Simulation summary

1. Al6P5As in P-4m2: SOGGA11 hole mass (harmonic mean over directions) 0.333 m_e, shear modulus (Hill average) 39.41 GPa, Young's modulus (Hill average) 102.7 GPa, elastic constant C11 148.3 GPa, elastic constant C12 42.60 GPa
2. In2GaBSbP3 in No. 25: r2SCAN-L hole mass (harmonic mean over directions) 0.182 m_e
3. CaSbAsO6 in No. 149: GGA-PBEsol hole mass (harmonic mean over directions) 3.447 m_e, shear modulus (Hill average) 58.71 GPa, Young's modulus (Hill average) 150.2 GPa, elastic constant C11 270.1 GPa, elastic constant C12 119.2 GPa
4. Ac4N2Se2O in No. 8: GGA-PBEsol (remark: doubtful) hole mass (harmonic mean over directions) 2.023 m_e
5. ordered SrInAlTe2.5Se1.5 in No. 1: GGA-PBEsol hole mass (harmonic mean over directions) 0.638 m_e, shear modulus (Hill average) 14.96 GPa, Young's modulus (Hill average) 37.80 GPa, highest zone-centre vibration of the computed cell 348.0 cm⁻¹, energy of mixing from SrInAlTe4 and SrInAlSe4 in the P4/nbm structure 14.69 meV/atom, Poisson's ratio (Hill average) 0.263
6. AuAlS2 in No. 156: LMBJ hole mass (harmonic mean over directions) 0.675 m_e
7. Hf4N4SO in Cmmm: r²SCAN (remark: doubtful) hole mass (harmonic mean over directions) 0.618 m_e
8. ordered Ba0.25Sr0.75IBr in No. 6: r²SCAN hole mass (harmonic mean over directions) 0.933 m_e, highest zone-centre vibration of the computed cell 131.4 cm⁻¹, energy of mixing from BaIBr and SrIBr in the Pnma structure 3.800 meV/atom
9. ScSbCo2O6 in No. 146: HSE (remark: not the ground state) hole mass (harmonic mean over directions) 4.224 m_e, largest spin moment on one atom 2.679 μB
10. KF3 in No. 166: TASK (remark: doubtful) hole mass (harmonic mean over directions) 8.601 m_e
11. ordered Ba0.5Sr0.5WO4 in No. 82: GGA-PBEsol hole mass (harmonic mean over directions) 2.592 m_e, shear modulus (Hill average) 28.45 GPa, Young's modulus (Hill average) 74.68 GPa, highest zone-centre vibration of the computed cell 920.0 cm⁻¹, energy of mixing from BaWO4 and SrWO4 in the I41/a structure 8.730 meV/atom, Poisson's ratio (Hill average) 0.312
12. Sr4Zr3PbO12 in No. 2: r²SCAN (remark: doubtful) hole mass (harmonic mean over directions) 1.179 m_e
13. ordered LiGa0.5Al0.5O2 in No. 82: r2SCAN+D3(BJ) (remark: doubtful) hole mass (harmonic mean over directions) 3.333 m_e
14. SrCd3C4N8 in No. 166: GGA-PBEsol (remark: doubtful) hole mass (harmonic mean over directions) 0.757 m_e
15. CaReF6 in No. 148: GGA-PBEsol (remark: doubtful) hole mass (harmonic mean over directions) 7.152 m_e
16. Cs2CaMgF6 in Fm-3m: r2SCAN+D3(BJ) (remark: doubtful) hole mass (harmonic mean over directions) 1.965 m_e
17. CaMg3Si2 in Pn-3m: r²SCAN (remark: doubtful) hole mass (harmonic mean over directions) 0.331 m_e
18. BeHgGeS4 in I-4: DFT-LDA (remark: doubtful) hole mass (harmonic mean over directions) 0.400 m_e
19. Mg3Cd2HgS6 in No. 12: GGA-PBEsol hole mass (harmonic mean over directions) 1.040 m_e, highest zone-centre vibration of the computed cell 402.9 cm⁻¹
20. MgZnGeO4 in No. 74: r²SCAN hole mass (harmonic mean over directions) 0.944 m_e, highest zone-centre vibration of the computed cell 715.2 cm⁻¹
21. RbCs2NbO4 in No. 121: DFT-LDA hole mass (harmonic mean over directions) 1.959 m_e
22. NaZnAsO4 in I-4: GGA-PBEsol (remark: doubtful: two programs disagree under PBEsol) hole mass (harmonic mean over directions) 5.597 m_e
23. ScInS2 in No. 166: TASK hole mass (harmonic mean over directions) 0.320 m_e
24. Ba2SbBr in No. 166: mBEEF (remark: doubtful) hole mass (harmonic mean over directions) 0.931 m_e
25. KBaSF in No. 129: HLE16 (remark: doubtful) hole mass (harmonic mean over directions) 2.581 m_e
26. P2Se3 in No. 164: r2SCAN+rVV10 (remark: doubtful: the gap is so narrow that the bands may be inverted) hole mass (harmonic mean over directions) 0.330 m_e
27. ordered CsAu3Se1.5S0.5 in No. 8: GGA-PBEsol hole mass (harmonic mean over directions) 0.405 m_e, shear modulus (Hill average) 5.89 GPa, Young's modulus (Hill average) 15.30 GPa, Poisson's ratio (Hill average) 0.300, longitudinal speed of sound in a polycrystal 1.596 km/s
28. KRbCaZn2Se4 in Cm: optB88-vdW (remark: doubtful) hole mass (harmonic mean over directions) 0.761 m_e
29. ordered Mg0.5Hg0.5O in No. 15: AM05 hole mass (harmonic mean over directions) 1.127 m_e, shear modulus (Hill average) 34.73 GPa, Young's modulus (Hill average) 92.53 GPa, Poisson's ratio (Hill average) 0.332, longitudinal speed of sound in a polycrystal 4.104 km/s, transverse speed of sound in a polycrystal 2.058 km/s
30. SrGa4S7 in No. 15: vdW-DF2 (remark: doubtful) hole mass (harmonic mean over directions) 1.592 m_e
31. Na2BaSrBi2 in P-4m2: r²SCAN hole mass (harmonic mean over directions) 1.059 m_e
32. KLaZr2O6 in No. 123: mBEEF hole mass (harmonic mean over directions) 1.706 m_e